{"compound": "BeTe", "space_group": "F-43m", "method": "DFT-r2SCAN", "density [g/cm³]": 5.01, "energy above competing phases [meV/atom]": -465, "cohesive energy [eV/atom]": 3.50, "experimental value": "density 5.09 g/cm³, cohesive energy 661 kJ/mol (heats of formation)"}
{"compound": "(C3H6O)(Br2)", "space_group": "C2/c", "method": "r2SCAN+D4", "density [g/cm³]": 2.27, "energy above competing phases [meV/atom]": 156}
{"compound": "MnLi₃Sb₂", "space_group": "#72", "method": "DFT-r2SCAN", "density [g/cm³]": 4.18, "energy above competing phases [meV/atom]": 49, "cohesive energy [eV/atom]": 2.71, "states at Fermi level [per eV per atom]": 0.17}
{"compound": "UCs₂O₂Br₄", "space_group": "#14", "method": "DFT-HSE06", "theoretical band gap [eV]": 3.45}